Calculated properties

formula; system; theory; remark; nearest-neighbor N–Ti distance [Å]
single N-for-Ti substitution in the top atomic plane of the Si/Ti-terminated C54-TiSi2(131) slab; axes a < b < c, N relaxes off the site; rev-vdW-DF2; metastable, as the impurity lies lower away from the site; 2.20